First-principles data

YCuNiS4 in #156
functional: r2SCAN+rVV10
formation energy: -1.00 eV/atom

NiHf2O5 in #12
functional: r2SCAN+U
formation energy: -3.17 eV/atom

Co2Pd5TlAs2 in #139
functional: r2SCAN meta-GGA
formation energy: -0.23 eV/atom

CmPS3 in #167
functional: r2SCAN+rVV10
formation energy: -0.99 eV/atom

MnRu2Se5 in #160
functional: r2SCAN+rVV10
formation energy: -0.34 eV/atom

CuIn3Si2 in P-3m1
functional: r2SCAN meta-GGA
formation energy: 0.07 eV/atom

Mn4NiCu4 in #139
functional: r2SCAN meta-GGA
formation energy: -0.04 eV/atom

Nb2SiO5 in #2
functional: r2SCAN+rVV10
formation energy: -2.78 eV/atom

BaCr2Te4 in #11
functional: r2SCAN meta-GGA
formation energy: -0.91 eV/atom

MgFeGe in #129
functional: DFT (PBEsol)
formation energy: -0.22 eV/atom

MgAuInS2 in #11
functional: r2SCAN+rVV10
formation energy: -0.79 eV/atom

ZnIn2SiN4 in Pc
functional: r2SCAN meta-GGA
formation energy: -0.37 eV/atom

YGa3O6 in #14
functional: r2SCAN meta-GGA
formation energy: -2.53 eV/atom

W2GaSi2 in P4/nmm, no spin
functional: r2SCAN meta-GGA
formation energy: -0.14 eV/atom

Ga5RuO4 in #1
functional: r2SCAN meta-GGA
formation energy: -1.45 eV/atom

MnVF5 in #15
functional: r2SCAN+U
formation energy: -3.06 eV/atom

Sn2BiF in #166
functional: r2SCAN+rVV10
formation energy: -0.63 eV/atom

Cu2Mo2Te5 in #148
functional: r2SCAN+rVV10
formation energy: -0.10 eV/atom

HfNbNi2 in #6
functional: r2SCAN meta-GGA
formation energy: -0.32 eV/atom

RbCo5Ti5F36 in #2
functional: r2SCAN+U
formation energy: -2.94 eV/atom

LuSc3C3 in #161
functional: DFT (PBEsol)
formation energy: -0.50 eV/atom

VMnH4 in I41/amd
functional: r2SCAN meta-GGA
formation energy: -0.16 eV/atom

LiBaInP2 in #14
functional: HSEsol
formation energy: -0.88 eV/atom

Mg2Sc2O5 in #2
functional: r2SCAN meta-GGA
formation energy: -3.40 eV/atom

Ba2Sc2Se5 in #12
functional: r2SCAN meta-GGA
formation energy: -2.11 eV/atom

AgBi2Te4 in #166
functional: r2SCAN+rVV10
formation energy: -0.17 eV/atom

Zr2As2Te in #62
functional: r2SCAN+rVV10
formation energy: -1.06 eV/atom

ScInSb2 in #6, spin-restricted
functional: r2SCAN+rVV10
formation energy: -0.59 eV/atom

TiNb2Al in #225
functional: r2SCAN meta-GGA
formation energy: -0.04 eV/atom

Mg2Cr3VTe8 in #166
functional: r2SCAN+rVV10
formation energy: -0.60 eV/atom

Ba3RhSe5 in P4/mbm
functional: r2SCAN meta-GGA
formation energy: -1.61 eV/atom

Y2RuO7 in P-1
functional: r2SCAN+rVV10
formation energy: -2.36 eV/atom